Calculated properties

DD-RSH-CAM run on AlN, Co substitutional on Al (CoAl) (remark: this method missed its lab check on levels) finished: zero phonon line (electron capture at charge 0) = 3.89 eV, relaxation energy (electron capture at charge 0) = 0.77 eV, mean phonon energy (electron capture at charge 0) = 91 meV, lower bound on the Huang Rhys factor (electron capture at charge 0) = 8.5, classical barrier to nonradiative capture (electron capture at charge 0) = 3.15 eV, emission peak if radiative (electron capture at charge 0) = 3.12 eV
a collision-limit estimate on PBE0-D3(BJ) run on gas-phase reaction GeH2(py) → GeH2 + pyridine, py: pyridine (remark: not checked against measurements) finished: log10 of an upper bound on the high-pressure rate constant in s⁻¹ (200 °C) = 4.7, log10 of an upper bound on the high-pressure rate constant in s⁻¹ (300 °C) = 6.9, log10 of an upper bound on the high-pressure rate constant in s⁻¹ (400 °C) = 8.4
r2SCAN run on AlAs, F substitutional on As (FAs) finished: distance from the F atom to its nearest neighbour, Al (charge +2) = 1.92 Å, displacement of the F atom from the lattice site (charge +2) = 0.92 Å, distance from the F atom to its nearest neighbour, Al (charge 0) = 1.88 Å, displacement of the F atom from the lattice site (charge 0) = 1.27 Å
a collision-limit estimate on ωB97M-V//PBE0-D3(BJ) run on the gas-phase reaction [V(OH)4]2 → 2 V(OH)4 (remark: not checked against measurements; a ground state's spin is unsure) finished: log10 of an upper bound on the high-pressure rate constant in s⁻¹ (200 °C) = 10.2, log10 of an upper bound on the high-pressure rate constant in s⁻¹ (300 °C) = 12.0
rev-vdW-DF2 run on CN(ads) → C(ads) + N(ads) on Cu(111) (remark: the surface itself rearranges) finished: C-N distance in the transition state (breaking bond) = 2.08 Å, magnitude of the transition state's imaginary frequency (rigid slab) = 162 cm-1, net Bader charge on the adsorbate in the transition state = -1.68 e, zero-point correction to the forward barrier = -0.04 eV
PBEsol (partly with r2SCAN force constants) + T-matrix and Boltzmann transport run on 4H-SiC, Cu interstitial defect (Cu_{i}), 4H host, orientation-averaged, defect in the +1 charge state, scattering by free electrons and holes omitted (remark: the same calculation in r2SCAN missed its lab check on dopants that give free carriers; the defect's scattering is probably a little low; from a small supercell, whose images affect the defect strongly) finished: lattice thermal conductivity at 300 K (1e17 defects/cm³) = 422 W/(m K), lattice thermal conductivity at 300 K (1e18 defects/cm³) = 397 W/(m K), lattice thermal conductivity at 300 K (1e19 defects/cm³) = 311 W/(m K), lattice thermal conductivity at 300 K (1e20 defects/cm³) = 173 W/(m K)
r2SCAN-D4/SMD//B3LYP-D4 with 12 explicit outer waters run on aqueous half-reaction [Ir(NH3)5(H2O)]⁴⁺ + e⁻ ⇌ [Ir(NH3)5(H2O)]³⁺ (remark: the method's mean absolute error on like measurements is 0.30 V) finished: standard reduction potential vs SHE = 1.91 V
ωB97M-V//r2SCAN+rVV10 run on a-Si3N4 slab terminated by NH2 (4.3 nm⁻²) and NH (4.3 nm⁻²), reaction N-H* + BCl3 → N-BCl2* + HCl, cell footprint 1.16 nm² (remark: r2SCAN+rVV10 missed its lab check on barriers; its edge-sharing tetrahedra may be unusually reactive; one patch of a glass that a learned potential made; the slab has a lower form) finished: transition-state energy (relative to the separated reactants) = -1.24 eV
r2SCAN+rVV10 run on HfO2:Ce (Pca2₁, Ce on 25% of cation sites), fully relaxed, single Hf24Ce8O64 SQS finished: volume per cation site = 35.17 Å³, mean polar displacement of the anions from their fluorite sites = 0.238 Å
LAK on r2SCAN geometries run on am-InGaZnO4, O atom (bonded to 2 In and 1 Zn; 2.97 Å from the defect) at interstitial H (charge -1; as H on metal; nearest metals Zn at 1.6 Å, In at 1.9 Å, Zn at 2.6 Å, Ga at 3.0 Å and In at 3.3 Å) (remark: such values missed their lab check; a learned potential made the glass; usually not the lowest form at this charge) finished: quadrupole coupling C_Q of ¹⁷O = 4.54 MHz
a mean-field microkinetic model on rev-vdW-DF2 (worse than guessing on published processes) run on thermal atomic layer deposition of TaSi2 from TaBr5 followed by SiH2I2 on the Si-terminated TaSi2(10-12) surface, doses: 10 Pa for 2 s then 100 Pa for 10 s, with 5 s purges (remark: this model missed its lab check; some by-products' volatility is assumed; no growth of TaSi2; that may be false, as this functional puts deposition too far uphill) finished: net Si growth per cycle (100 °C) = 0.00 atoms/nm², net Ta growth per cycle (100 °C) = 0.00 atoms/nm², net Si growth per cycle (200 °C) = 0.11 atoms/nm², net Ta growth per cycle (200 °C) = 0.054 atoms/nm²
B3LYP-D4/C-PCM run on the second transition state in the aqueous cleavage of the Ga-O bond of Ga(OH)2(H2O)-OZn(OH)(H2O)2 (a cluster model of an oxide of In, Ga, Zn or Sn, such as IGZO or ITO) by F⁻, 3 further explicit waters, etchant at 1 mol/L, a path on which the metal first binds the new group; at this point: Ga-O breaks finished: Ga-O distance (bond to the leaving group) = 2.906 Å, magnitude of the imaginary frequency = 94 cm-1
r2SCAN+rVV10 run on Ga dangling bond back-bonded to three N atoms near the interface of SiO2 on the polar faces of GaN, 0.7 Å into the GaN from interface 1, the Ga face, (0001), of GaN against SiO2, total charge 0, reaction: Ga-H + H2O → Ga-OH + H2 (remark: one path at one site in one model; an end point may not be fully relaxed; more than one step, with one saddle converged; the path dips below its end; not checked against measurements) finished: reverse barrier = 0.46 eV
r2SCAN run on amorphous multicomponent oxide with In, Ga and Zn cations in a mole ratio of 4:1:1, O atom (bonded to 3 In and 1 Zn; to 2 In and 1 Zn without the defect; 3.03 Å from the defect) at an O vacancy (charge +2; the missing O was bonded to 3 In and 1 Zn; nearest metals In at 2.4 Å, In at 2.6 Å, Zn at 2.6 Å, In at 2.7 Å and In at 3.3 Å) (remark: such values missed their lab check; a learned potential made the glass) finished: quadrupole coupling C_Q of ¹⁷O = -1.86 MHz, field-gradient asymmetry η = 0.22
CCSD(T)//ωB97X-D3(BJ) run on gas-phase ion-pair formation e⁻ + La(OMe) → La⁺ + OCH3⁻ + e⁻ (remark: not checked against measurements; an atom's spin-orbit lowering may be too small) finished: thermochemical threshold energy at 0 K = 9.18 eV
r2SCAN run on Si in Fd-3m, cubic, substitutional V on the Si site at the Lomer dislocation core, Burgers vector 1/2⟨110⟩, line along ⟨110⟩, glide plane (001), core structure: 5/7 ring, one defect per 15.4 Å of line (remark: this method missed its lab check; the crystal between the cell's cores is strongly sheared) finished: binding energy to the dislocation (positive if they attract, Fermi level 0.21 eV above the valence band) = 1.15 eV, binding energy to the dislocation (positive if they attract, Fermi level 0.54 eV above the valence band) = 1.15 eV
PBEsol run on [1-100]-tilt (11-21) symmetric grain boundary in hexagonal close-packed hafnium (remark: not checked against measurements) finished: work of separation = 3.87 J/m²
harmonic transition-state theory on RPBE//rev-vdW-DF2 run on the reaction AlH(N(CH3)2)* → AlH* + N(CH3)2* on Al/Sc-terminated Al3Sc(111) finished: log10 of the forward rate constant in s⁻¹ (200 °C) = -3.0, log10 of the forward rate constant in s⁻¹ (300 °C) = -0.3, log10 of the forward rate constant in s⁻¹ (400 °C) = 1.7, log10 of the backward rate constant in s⁻¹ (300 °C, per site at unit coverages) = 2.8
PBEsol on r2SCAN geometries run on an extra La atom in phosphosilicate glass with one P to eight Si, charge +3, Fermi level at mid-gap, mean over cells' lowest sites (remark: not checked against measurements; the glass is a bond-switching model) finished: solution energy (against bulk La) = -0.93 eV, solution energy (against a free La atom) = -5.67 eV
ωB97X-D3(BJ) run on gaseous NH2SiH2OSiH2OSiH2OSiH2OH finished: dipole moment = 2.66 D
HSE06 on r2SCAN geometries run on amorphous multicomponent oxide with In, Ga and Zn cations in a mole ratio of 1:4:1, O atom (bonded to 1 In and 2 Ga at 1.85 to 2.08 Å) (the lower in coupling of 2 such), quenched sample no. 2, free of defects (remark: such values missed their lab check; a learned potential made the glass) finished: quadrupole coupling C_Q of ¹⁷O = 6.07 MHz
BEEF-vdW on rev-vdW-DF2 geometries run on Al2O3(0001) (α phase, clean surface), ordered monolayer of the phosphonic acid C2H7O3P (R-PO(OH)2 → RPO3H* + H*, R = ethyl, H* on a surface anion), 1-molecule cell, 5.11 molecules/nm² (remark: not checked against measurements; protons moved, so the layer isn't quite the equation's product; includes a rearrangement of the surface) finished: reaction energy per molecule (from the uncoated surface and the gas, negative if favourable) = -2.91 eV
PBEsol ΔSCF on r2SCAN+rVV10 geometries run on SiO2(101) (α-cristobalite, single SiOH: 4.9 nm⁻²), C atom (in C10H26HfN3; bonded to 2 H, N and C; one of 5 alike) of the adsorbed product of the step O-Hf(NEt2)3* → O-Hf(NHEt)(NEt2)2* + CH2=CH2 (earlier: Hf(NEt2)4 binds at O-H and loses NEt2 as HNEt2), adsorption density 0.61 nm⁻² (remark: its lab check passed, but had no case like this; the product may have lower forms) finished: core-level C 1s binding energy (from the vacuum level of the adsorbate-free surface, calibrated to one measured line) = 290.75 eV
r2SCAN ΔSCF on r2SCAN+rVV10 geometries run on bare TiN(100) surface, C atom (bonded to 3 H and Si; one of 3 alike) of intact adsorbed SiMe3Cl, adsorption density 0.86 nm⁻² (remark: not checked against measurements; at best metastable, as a reacted form is lower; the hole is probably overscreened in this small cell) finished: core-level C 1s binding-energy shift (relative to C bonded to 3 H and Si in gaseous SiMe3Cl, after adding the adsorbate-free surface's work function) = -1.58 eV, final-state (screening) part of the C 1s shift (relative to C bonded to 3 H and Si in gaseous SiMe3Cl, after adding the adsorbate-free surface's work function) = -2.13 eV
r2SCAN+rVV10 run on m-ZrO2 (-111) slab in vacuum (P21/c, 4 cation layers), clean surface (remark: not checked against measurements) finished: mean bond length in cation layer 1 (counted from the surface, mean of both faces) = 2.123 Å, mean bond length in cation layer 2 (counted from the surface, mean of both faces) = 2.143 Å
LC-ωPBE-D3(BJ)/SMD//B3LYP-D4 run on cleavage of the Si–N bond by aqueous F⁻ in the Si(OH)3-N(CH3)2 cluster model of SiCN, 3 additional explicit water molecules, 1 M etchant, associative mechanism (remark: this method missed its lab check; ωB97M-V's Si-N barriers are far below those from measured etch rates) finished: Gibbs energy barrier at 25 °C (largest rise from the reactants or any minimum reached first) = 55.4 kJ/mol, log10 of the Eyring rate per bond in s⁻¹ (25 °C, 1 mol/L of etchant) = 3.1
optB88-vdW//rev-vdW-DF2 run on elementary step SiHCl2* + * → SiHCl* + Cl* on Rh(111) (remark: the same calculation in rev-vdW-DF2 missed its lab check) finished: activation barrier from the adsorbed reactant = 0.09 eV
r2SCAN run on amorphous multicomponent oxide with In, Ga and Zn cations in a mole ratio of 1:1:4, Ga atom (neighbours O at 1.85, 1.86 and 1.87 Å; nearest metal Zn at 2.90 Å; 1.76 Å from the defect) with the most spin in its sphere at an O vacancy holding one H (charge 0; as H on metal; the missing O was bonded to 1 Ga and 2 Zn; nearest metals Ga at 1.8 Å, Zn at 1.9 Å, Zn at 2.1 Å, Zn at 3.2 Å and Zn at 3.2 Å) (remark: not checked against measurements; a learned potential made the glass; this method's Ga and In couplings were 30 to 70% too small in two measured radicals; the isotropic part lacks core polarization; this form is never the stable one in HSE06) finished: isotropic ⁶⁹Ga hyperfine coupling = 1911 MHz, principal ⁶⁹Ga hyperfine value (smallest in size) = 1839 MHz, principal ⁶⁹Ga hyperfine value (middle in size) = 1842 MHz, principal ⁶⁹Ga hyperfine value (largest in size) = 2053 MHz
harmonic transition-state theory on optB88-vdW//rev-vdW-DF2 run on reaction TaCpN(CO)* → TaCpN* + CO* on N-terminated ε-TaN(10-11) (remark: the same calculation in rev-vdW-DF2 missed its lab check on barriers) finished: log10 of the forward rate constant in s⁻¹ (200 °C) = 7.2, log10 of the forward rate constant in s⁻¹ (300 °C) = 8.2, log10 of the forward rate constant in s⁻¹ (400 °C) = 8.9, log10 of the backward rate constant in s⁻¹ (300 °C, per site at unit coverages) = 8.4
CCSD(T)//ωB97X-D3(BJ) run on gas-phase dissociative ionization e⁻ + TeH(tBu) → TeH + tBu⁺ + 2 e⁻ (remark: not checked against measurements) finished: thermochemical threshold energy at 0 K = 8.84 eV
PBEsol on r2SCAN geometries run on interstitial Ru in amorphous SiOCN containing 11% H, averaged over the lowest-energy site in each cell (remark: not checked against measurements; the glass is a bond-switching model; this method may prefer other sites) finished: transition level above valence band (+1/0) = 0.83 eV, transition level above valence band (0/-1) = 2.54 eV
optB88-vdW//rev-vdW-DF2 run on CHCHCHCHC/γ-TiAl(110) (Al-terminated) (remark: the same calculation in rev-vdW-DF2 missed its lab check) finished: formation energy (against CH4(g) and H2(g)) = 4.73 eV